Calculated properties

With DFT (r2SCAN), we obtain for CaScAsO (space group Pmma) an energy above hull of 75 meV/atom, a cohesive energy of 5.34 eV/atom and a density of 3.54 g/cm³. Calculations on Fe12GaSi3 (space group R-3m) with DFT (r2SCAN) yield a states at the Fermi level of 0.71 per eV per atom.